crystal & case & functional & remark & result \\
\hline
GeS$_2$ in non-crystalline form & reaction Ge-S + H2S → Ge-SH + H-S of one molecule with one Ge-S bond, single 2.14 Å bond picked for low TS energy, attacked Ge 3-fold coordinated by S, leaving S 2-fold coordinated by Ge, bond angle at that S 100° & transition-state theory on r2SCAN+rVV10 & not checked against measurements; a learned potential made the glass; may be several orders of magnitude too high; the attacked bond doesn't fully break; no tunnelling or back reaction & log10 of the rate constant in s⁻¹ (once the molecule is beside the bond, 25 °C) -1.0; log10 of the rate per bond in s⁻¹ (in equilibrium with the gas at 1 bar, 25 °C) -1.0 \\
polar o-Hf$_{0.5}$Zr$_{0.5}$O$_2$ with 3.12% of the cations replaced by Ba and 1.56% of the O sites left vacant as compensation & epitaxially strained to the (001) plane of the polar phase at -1% biaxial strain, in its own lowest-energy orientation, single Zr$_{16}$Hf$_{15}$BaO$_{63}$ SQS & r2SCAN+rVV10 & not checked against measurements & calculated band gap (counting any defect levels) 4.37 eV \\